DFT results

W substituting for Co at the coincidence interface of Si-terminated CoSi2(111) with Ta-terminated WC-type TaN(0001), one solute atom per 0.86 nm², matched at 7:12 surface cells, rotated by 10.9°, TaN strained by -2.2% and -2.2% by DFT (PBEsol) (remark: not checked against measurements; an idealized interface, with no sites tried inside the TaN) -> segregation energy from its most stable form, off the lattice sites beside an empty Co site, in bulk CoSi2 (negative if bound) (most stable site) -1.72 eV